Simulation summary

r2SCAN meta-GGA run on LiAc2TcO6 (P21/c) finished: mean Bader basin volume (Li) = 2.8 Å³, mean Bader basin volume (Ac) = 20.2 Å³, mean Bader basin volume (Tc) = 9.2 Å³, mean Bader basin volume (O) = 12.6 Å³
r2SCAN meta-GGA run on PdPtAl2 (P21) finished: mean Bader basin volume (Pd) = 21.0 Å³, mean Bader basin volume (Pt) = 25.5 Å³, mean Bader basin volume (Al) = 5.7 Å³
r²SCAN+U run on Na2Co(SO4)2·4H2O (P21/c) finished: mean Bader basin volume (Na) = 8.7 Å³, mean Bader basin volume (Co) = 9.4 Å³, mean Bader basin volume (H) = 1.7 Å³, mean Bader basin volume (S) = 3.6 Å³, mean Bader basin volume (O) = 16.5 Å³
r²SCAN+U run on NaCrPuO6 (C2/c) finished: mean Bader basin volume (Na) = 8.8 Å³, mean Bader basin volume (Cr) = 7.1 Å³, mean Bader basin volume (Pu) = 17.0 Å³, mean Bader basin volume (O) = 16.6 Å³
r2SCAN meta-GGA run on KAg3F4 (Pm-3n) finished: mean Bader basin volume (K) = 18.4 Å³, mean Bader basin volume (Ag) = 20.8 Å³, mean Bader basin volume (F) = 13.9 Å³
r2SCAN meta-GGA run on NiCu6 (R-3m) finished: mean Bader basin volume (Ni) = 11.5 Å³, mean Bader basin volume (Cu) = 11.3 Å³
r2SCAN meta-GGA run on LiTiCoH6 (F-43m) finished: mean Bader basin volume (Li) = 3.2 Å³, mean Bader basin volume (Ti) = 10.3 Å³, mean Bader basin volume (Co) = 10.6 Å³, mean Bader basin volume (H) = 6.0 Å³
r2SCAN meta-GGA run on Ca3Rh2In2 (Pbcm) finished: mean Bader basin volume (Ca) = 15.3 Å³, mean Bader basin volume (Rh) = 30.6 Å³, mean Bader basin volume (In) = 31.9 Å³
r2SCAN meta-GGA run on Gd3Y13O24 (P1) finished: mean Bader basin volume (Gd) = 15.2 Å³, mean Bader basin volume (Y) = 13.0 Å³, mean Bader basin volume (O) = 16.2 Å³
r2SCAN meta-GGA run on BaAgP3O9 (P212121) finished: mean Bader basin volume (Ag) = 19.8 Å³, mean Bader basin volume (Ba) = 24.4 Å³, mean Bader basin volume (P) = 2.9 Å³, mean Bader basin volume (O) = 16.2 Å³
r²SCAN+rVV10 run on C15H12Cl2N2O3 (Cc) finished: mean Bader basin volume (C) = 9.6 Å³, mean Bader basin volume (H) = 5.7 Å³, mean Bader basin volume (O) = 15.0 Å³, mean Bader basin volume (N) = 12.9 Å³, mean Bader basin volume (Cl) = 30.2 Å³
r2SCAN meta-GGA run on NaLiCeS3 (P21/m) finished: mean Bader basin volume (Na) = 9.2 Å³, mean Bader basin volume (Li) = 4.0 Å³, mean Bader basin volume (Ce) = 18.5 Å³, mean Bader basin volume (S) = 33.4 Å³